DFT results

compound  case  theory  remark  intensity-weighted average harmonic wavenumber [1/cm]
α-cristobalite SiO2(101) with 4.9 single silanols per nm²  band of the umbrella of CH3 bonded to C (2 modes per cell) at the reacting site after the step O-H* + Hf(MeCp)2Me(OMe) → O-Hf(MeCp)2(OMe)* + CH4, 1.6 nm² cell  r2SCAN+rVV10  such values missed their lab check in r2SCAN+rVV10; the product may have lower forms  1403